[HSE06] BaSnV2O8 in P-3m1: density = 4.109 g/cc, average nearest-neighbour interatomic distance = 1.806 Å, lattice constant a = 5.572 Å, c = 7.302 Å, mean Sn-site bond distance (CN = 6) = 2.031 Å
[r2SCAN] LaAu2ZnGe2 in P-3m1, No. 164: density = 10.30 g/cc, average nearest-neighbour interatomic distance = 2.711 Å, lattice constant a = 4.361 Å, c = 7.279 Å, mean Ge-site bond distance (CN = 10) = 2.942 Å
[HSE06] K2BaMgP2 in P-4m2, No. 115: density = 2.568 g/cc, average nearest-neighbour interatomic distance = 3.063 Å, lattice constant a = 5.029 Å, c = 7.716 Å, mean Ba-site bond distance (CN = 4) = 2.971 Å
[r2SCAN] CuAgZnSnSe4 in I-4, No. 82: density = 5.650 g/cc, average nearest-neighbour interatomic distance = 2.465 Å, lattice constant a = 5.788 Å, c = 11.78 Å, mean Zn-site bond distance (CN = 4) = 2.483 Å
[r2SCAN] RuSi2Al6 in P-62m, No. 189: density = 3.733 g/cc, average nearest-neighbour interatomic distance = 2.533 Å, lattice constant a = 6.729 Å, c = 3.620 Å, mean Si-site bond distance (CN = 9) = 2.692 Å
[PBEsol] Gd3ScO in Pm-3m, No. 221, -2.4% biaxial strain parallel to (001) (remark: not the ground state): density = 8.071 g/cc, average nearest-neighbour interatomic distance = 2.573 Å, shortest Gd–neighbor distance in the first coordination shell = 2.356 Å, longest Gd bond length in the first coordination shell = 2.469 Å, strain perpendicular to the (001) plane = 2.312 %
[r2SCAN] 15R-zinc sulfide, +4.5% biaxial strain parallel to (0001): density = 3.882 g/cc, average nearest-neighbour interatomic distance = 2.347 Å, shortest S–neighbor distance in the first coordination shell = 2.344 Å, longest S bond length in the first coordination shell = 2.400 Å, strain perpendicular to the (0001) plane = -2.546 %; vs measured: unstrained ZnS (wurtzite, P63mc): density 4.1 g/cm³ (300 K)
[r2SCAN] NiSn in P6/mmm, No. 191: density = 8.638 g/cc, average nearest-neighbour interatomic distance = 2.622 Å, lattice constant a = 5.259 Å, c = 4.271 Å, mean Ni-site bond distance (CN = 10) = 2.626 Å
[r2SCAN] half-Heusler ZnNiSb: density = 8.025 g/cc, average nearest-neighbour interatomic distance = 2.547 Å, lattice constant a = 5.882 Å, mean Zn-site bond distance (CN = 4) = 2.547 Å
[r2SCAN] V2Al in Fmmm: density = 5.162 g/cc, average nearest-neighbour interatomic distance = 2.582 Å, lattice constant a = 3.163 Å, unit-cell parameter b = 4.148 Å, c = 12.64 Å, mean V-site bond distance (CN = 8) = 2.613 Å
[r2SCAN] Y6InBiO2 in Fm-3m: density = 6.732 g/cc, average nearest-neighbour interatomic distance = 2.592 Å, lattice constant a = 9.573 Å, In–neighbour distance averaged over the 12 closest atoms = 3.385 Å, Bi–neighbour distance averaged over the 12 closest atoms = 3.385 Å
[r2SCAN] Li2AgSbS4 in I-42m, No. 121: density = 3.450 g/cc, average nearest-neighbour interatomic distance = 2.401 Å, lattice constant a = 5.750 Å, c = 10.82 Å, mean Sb-site bond distance (CN = 4) = 2.357 Å
[r2SCAN] Ni2PdSn in P6_3/mmc, No. 194: density = 9.876 g/cc, average nearest-neighbour interatomic distance = 2.471 Å, lattice constant a = 4.180 Å, c = 7.613 Å, mean Pd-site bond distance (CN = 8) = 2.672 Å
[PBEsol] KNa2CuO2 in I4/mmm, No. 139: density = 3.084 g/cc, average nearest-neighbour interatomic distance = 2.135 Å, lattice constant a = 4.642 Å, c = 9.026 Å, mean K-site bond distance (CN = 22) = 3.380 Å
[r2SCAN] Na2ZnGeTe4 in I-4, No. 82: density = 4.285 g/cc, average nearest-neighbour interatomic distance = 2.738 Å, lattice constant a = 7.206 Å, c = 10.36 Å, mean Na-site bond distance (CN = 4) = 3.142 Å
[r2SCAN+D3(BJ)] HfSnSe3S in Cm, No. 8: density = 6.203 g/cc, average nearest-neighbour interatomic distance = 2.625 Å, lattice constant a = 25.70 Å, unit-cell parameter b = 3.755 Å, c = 6.491 Å, conventional-cell β = 104.5 °